{"formula": "AlAs8Ga4In3", "sg": "No. 6", "xc": "DFT-LDA", "enthalpy of mixing ΔH_mix from the Amm2 end members In3Ga5As8 and In3Al5As8 [meV per atom]": 0.314}